{"formula": "ZrK2As2O6", "sg": "P-3m1", "xc": "r²SCAN with spin–orbit coupling", "valence spin splitting [meV]": 0.00, "valence spin splitting coefficient α [eV Å]": 0.00, "conduction spin splitting [meV]": 0.00, "conduction spin splitting coefficient α [eV Å]": 0.00}
{"formula": "ScBaLiS3", "sg": "Cmcm", "xc": "r2SCAN", "energy of formation [eV per atom]": -2.15}